DFT results

clean monoclinic HfO2(001) surface, surface Hf atom (bonded to 6 O, and to O of the adsorbate; 1.2 Å below the adsorbate-free surface's top heavy atom) beside intact adsorbed RuO4, 0.95 nm⁻² coverage by PBEsol ΔSCF on r2SCAN+rVV10 geometries (remark: its lab check passed, but had no case like this; the surface is metastable, as it has a lower form; a bond of the surface opens; less sure for a transition metal in a compound) → Hf 4f7/2 binding energy shift relative to the substrate peak -0.13 eV